Computed values

Within BEEF-vdW, a Fe₂CoB₂(1 0 1) slab in P4/mbm (6.3 Å film) is found to have a DOS within ~0.2 eV of E_F of 0.871 states/eV per atom, a spin polarization P close to the Fermi level of -35.46 % and a maximum site-projected spin moment of 2.311 Bohr magnetons.